First-principles data

## Y3Mo on amorphous HfO2
r2SCAN results
remark: a learned potential made the glass; this method failed a lab check: effective work function on HfO₂
WF_eff: 3.267 eV

## ScCu2Ga–SiGe(100) interface
r²SCAN with HSE06 band edges results
remark: this method failed its lab check
φBn: 0.46 eV
φBp: 0.57 eV

## a-Hf0.7B0.3O1.85/4H-SiC interface
r2SCAN results
remark: a learned potential made the glass
insulator density: 7.058 g cm⁻³
optical permittivity of the dielectric: 3.530

## crystalline Zr3TiN4 on amorphous ZrO2
r²SCAN with HSE06 band edges results
remark: a learned potential made the glass; doubtful
φBp: 4.273 eV

## In2Se3-oct on HfS3
r²SCAN+rVV10 results
interlayer binding energy per unit area: 14.42 meV/Å^2
interlayer distance: 3.426 Å
interface dipole potential step: 0.089 eV

## tetragonal AgAuF4(112)/InSe(0001) [P6_3/mmc] heterointerface
r²SCAN+rVV10 with HSE06 band edges results
Ev(AgAuF4) - Ev(InSe): -1.69 eV
Ec(AgAuF4) - Ec(InSe): -0.51 eV

## polar orthorhombic ZrO2(110)/rhombohedral MgTiO3(10-14) heterointerface
r²SCAN+rVV10 with HSE06 band edges results
Ev(ZrO2) - Ev(MgTiO3): 0.08 eV
Ec(ZrO2) - Ec(MgTiO3): 0.31 eV

## PbWO4(001) (scheelite structure)/Co(0001) interface
r²SCAN+rVV10 results
remark: this method failed a lab check: a work of adhesion's change between two substrates
work of separation W_sep: 0.86 J/m^2
work of adhesion (capped at twice the metal surface energy): 0.86 J/m^2
contact angle: 132 deg

## Ca0.5Pb0.5HfO3–PbHf0.25Ti0.75O3 heterointerface on a (001) KNbO3 substrate
a dielectric-dependent hybrid+SOC results
remark: this method failed a lab check: barrier for electrons
Ec(PbHf0.25Ti0.75O3) - Ec(Ca0.5Pb0.5HfO3): -1.906 eV

## a-Lu0.7Mg0.3O1.35/4H-SiC interface
dielectric-dependent PBE0 results
remark: a learned potential made the glass
computed Eg,ins: 5.658 eV

## largely disordered PtTi in contact with a-Al2O3, interfacial oxygen 7 nm⁻²
r2SCAN results
remark: a learned potential made the glass
work function of the metal surface exposed by separating the interface: 4.542 eV

## R-3c TeO3(01-12) on Cmc21 Y3GaO6(110)
r²SCAN+rVV10 results
work of separation W_sep: 2.06 J/m^2
shortest interatomic distance across the interface: 1.86 Å
interfacial dipole energy: 2.99 eV

## P4/nmm LaOCl(001) on P63/mmc Ti(10-10)
r²SCAN+rVV10 results
remark: an idealized interface; this method failed its lab check
clamped-ion interfacial 1/C: -3.3 m²/F
ΔEOT in the optical (ion-clamped) limit: -1.1 Å

## Cmce Bi2TeO6(110) on P63mc BeO(10-10)
r²SCAN+rVV10 with HSE06 band edges results
Ev(Bi2TeO6) - Ev(BeO): 0.96 eV
Ec(Bi2TeO6) - Ec(BeO): -5.67 eV

## cubic GaN(110)/cubic GaAs(110) heterointerface
HSE06 results
remark: this method missed its lab check
Ev(GaN) - Ev(GaAs): -1.64 eV
Ec(GaN) - Ec(GaAs): 0.04 eV
experimental value: the interface of GaAs with GaN (cubic): conduction band offset = 0.9 eV (GaN's edge is the higher, film, approximate, from thermionic fit to SIS diode data, temperature-dependent I-V); the interface of GaN with GaAs (cubic): valence band offset = 1.84 eV (in size)

## crystalline Zr3TiC4 in contact with a-Al2O3, interfacial oxygen 2 nm⁻²
r2SCAN results
remark: a learned potential made the glass; this method failed its lab check
WF_eff: 3.450 eV

## Tc3Ti in contact with a-ZrO2
r2SCAN results
remark: a learned potential made the glass
work function of the metal surface exposed by separating the interface: 3.941 eV
work of separation with slabs frozen at the interface geometry: 3.355 J/m^2

## hexagonal PdTe(10-11) contact on orthorhombic In4Te3(100)
r²SCAN+rVV10 with HSE06 band edges results
remark: this method failed a lab check: a barrier's change between two metals on one substrate
φBn: 0.33 eV
φBp: 0.14 eV

## Pt2Ga3–6H-SiC(0001) interface
r2SCAN results
interfacial energy: 1.41 J/m^2

## Er3Si5–Si(100) interface, with segregated N
r²SCAN with HSE06 band edges results
remark: this method failed its lab check; 4f levels left out
φBn: 0.30 eV
φBp: 0.82 eV

## a-Dy0.9Hf0.1O1.55/GaP interface
r²SCAN with hybrid band edges results
remark: a learned potential made the glass; this method failed its lab check; 4f levels left out
electron tunneling barrier: 1.141 eV
hole tunneling barrier: 2.152 eV

## tetragonal Ca4Sb2O(001)/cubic Xe(100)
r²SCAN+rVV10 results
work of separation W_sep: 0.14 J/m^2
shortest interatomic distance across the interface: 3.48 Å
interfacial dipole energy: 0.27 eV

## orthorhombic LaYO3(110)/ML WSe2
r²SCAN+rVV10 results
remark: it rests on a soft mode; an idealized interface; this method failed its lab check
inverse interface capacitance (electronic and ionic response): 6.3 m²/F
relaxed-ion interfacial contribution to the equivalent oxide thickness: 2.2 Å

## TiCr2–Ge(100) interface
r²SCAN with HSE06 band edges results
remark: this method failed its lab check
φBn: 0.50 eV
φBp: 0.15 eV